First-principles data

[HSE06-D3(BJ)//r2SCAN+rVV10] α-quartz SiO2(0001) with a silanol number of 9.7 OH/nm² (all geminal), etch step (*O)2SiF2 + HCl(g) + NH3(g) → (*O)SiClF2 + *OH + NH3(g) (HCl breaking the Si-O back bond, with NH3 as the proton's relay), simulation box with 1.44 nm² in-plane area (remark: r2SCAN+rVV10 missed its lab check on barriers; a higher saddle may lie on the way; a proton is already shared or passed in the adsorbed state; the saddle covers only a later part of the step): activation energy from the adsorbed state = 1.89 eV